Simulation summary

When heavily Sb-doped Si3Ge (P-4m2) with 1.56% substitution on the Ge sublattice (1.9×10²⁰ cm⁻³) (periodically doped ordered alloy, neutral impurities, r2SCAN cell parameters from before doping, excluding SOC) is calculated with DFT-r2SCAN (remark: not checked against measurements), the energy of the conduction valley at 0.33 along Γ→Z above the CBM, undoped host is 0.189 eV and the change on doping in the energy of the conduction valley at 0.33 of the way from Γ to Z relative to the band edge is 0.017 eV.